{"compound": "In/F co-doped SrHfO3 perovskite (1 In replacing Hf and 1 F replacing O per 8 f.u.)", "system": "lowest arrangement found, stress-free, space group P1, pseudocubic axes a ≤ b ≤ c", "method": "r2SCAN+rVV10", "remark": "not checked against measurements; includes local shifts around the defects", "mean polar displacement of Hf along a [Å]": 0.001, "mean polar displacement of Hf along b [Å]": 0.005, "mean polar displacement of Hf along c [Å]": 0.017, "ionic polarization from formal charges [μC/cm²]": 1.4}